clean amorphous HfO2 surface, recoil ejection of O from the surface, kick along the outward normal to the O atom, which has 3 O-Hf bonds to the surface and lies 1.21 Å below the highest atom, 1.19 nm² cell at 0 K, one trajectory after a recoil of 11.13 eV by r2SCAN molecular dynamics (remark: a learned potential made the glass) -> kinetic energy of O along the surface normal at t = 4.74 fs 9.71 eV, kinetic energy of O along the surface normal at t = 10.08 fs 6.74 eV, kinetic energy of O along the surface normal at t = 15.48 fs 4.24 eV, kinetic energy of O along the surface normal at t = 23.62 fs 2.47 eV, kinetic energy of O along the surface normal at t = 34.92 fs 1.69 eV, kinetic energy of O along the surface normal at t = 45.81 fs 1.20 eV
initially bare Ru(10-10), then modified (added O: 1.1 per nm²), recoil ejection of O from the surface, kick along the outward normal to the O atom, which has 3 O-Ru bonds to the surface and is outermost, 0.92 nm² cell at 0 K, one trajectory after a recoil of 6.261 eV by r2SCAN molecular dynamics -> kinetic energy of O along the surface normal at t = 6.44 fs 4.82 eV, kinetic energy of O along the surface normal at t = 14.37 fs 2.73 eV, kinetic energy of O along the surface normal at t = 24.67 fs 1.57 eV, kinetic energy of O along the surface normal at t = 37.63 fs 0.87 eV, kinetic energy of O along the surface normal at t = 53.37 fs 0.53 eV
clean Al(111) surface after addition of 10.9 O/nm², recoil ejection of O from the surface, kick along the outward normal to the O atom, which has 3 O-Al bonds to the surface and lies 0.02 Å below the highest atom, 0.83 nm² cell at 0 K, one trajectory after a recoil of 10.81 eV by r2SCAN molecular dynamics -> kinetic energy of O along the surface normal at t = 4.82 fs 9.37 eV, kinetic energy of O along the surface normal at t = 10.29 fs 6.36 eV, kinetic energy of O along the surface normal at t = 15.91 fs 4.05 eV, kinetic energy of O along the surface normal at t = 24.4 fs 2.67 eV, kinetic energy of O along the surface normal at t = 34.61 fs 1.89 eV, kinetic energy of O along the surface normal at t = 44.48 fs 1.46 eV
clean amorphous InGaZnO4 surface, recoil ejection of O from the surface, kick along the outward normal to the O atom, which has 1 O-Zn and 2 O-Ga bonds to the surface and lies 0.90 Å below the highest atom, 1.16 nm² cell at 0 K, one trajectory after a recoil of 8.014 eV by r2SCAN molecular dynamics (remark: a learned potential made the glass) -> kinetic energy of O along the surface normal at t = 5.57 fs 7.11 eV, kinetic energy of O along the surface normal at t = 11.88 fs 4.58 eV, kinetic energy of O along the surface normal at t = 18.79 fs 2.20 eV, kinetic energy of O along the surface normal at t = 31.23 fs 1.09 eV, kinetic energy of O along the surface normal at t = 47.81 fs 0.63 eV, kinetic energy of O along the surface normal at t = 68.81 fs 0.45 eV